Computed values

GaFe12Ge3 in Imm2, no spin by SOGGA → near-Fermi-level density of states (DOS, window half-width ≈ 0.4 eV) 1.987 states/eV per atom
Ac2NOCl in P3m1 by SG4 → lowest zone-center optical phonon frequency (negative if imaginary) 83.13 1/cm
Hf2VB6 in P6/mmm by r²SCAN → calculated band gap 0.00 eV
Sc2Cu2SiGeSe8 in C2 by PBEsol (remark: doubtful) → hole effective mass mh* harmonically averaged over directions 1.853 m₀
Mo5Al2 in R-3m by MS0 → atomic volume 15.4 A^3/atom
AgRbCsP in P2_1/m by HSE06 (remark: doubtful) → electron effective mass 0.48 m₀
Mn2CuPb in F-43m by r²SCAN → atomic volume 16.7 A^3/atom
Cr3Mo3Ge2 in R32 by LDA → near-Fermi-level density of states (DOS, window half-width ≈ 0.2 eV) 0.684 states/eV per atom
NbW3Se8 in Pmm2 by r²SCAN → near-Fermi-level density of states (DOS, window half-width ≈ 0.4 eV) 0.258 states/eV per atom
CrCa2O3I in P4/nmm by HSE12 → hole effective mass mh* harmonically averaged over directions 0.728 m₀, maximum atom-resolved spin moment 2.517 Bohr magnetons
MnAu3Ga in P21/m, spins ferromagnetic by PBEsol → atomic volume 16.0 A^3/atom
Bi3Se4 in R-3m, -1% biaxial strain in the (0001) plane by r2SCAN+D3(BJ) → strain component in the direction normal to (0001) 1.555 %